DFT results

orthorhombic Sn4Zn3AgCa2 [C222, no. 21], Bi replacing Sn (site 3 of 3), site fraction 1/12 / GGA-PBEsol / density of states within about 0.4 eV of the Fermi level 0.239 states/eV per atom
V3Mo2Rh [P4/mmm], (110) surface, 4.3 Å film / HSE12 / density of states within about 0.2 eV of the Fermi level 0.612 states/eV per atom